With r²SCAN+U+rVV10, we obtain for AuCr₂SbO₄ [R3̄m, no. 166] a density of 7.94 g/cm³, an energy above competing phases of 210 meV/atom and a states at Fermi level of 0.10 per eV per atom.
With r²SCAN, we obtain for CaSnNbN₃ [Pbcn, no. 60] (treated as non-magnetic) a density of 5.18 g/cm³ and a cohesive energy of 5.25 eV/atom.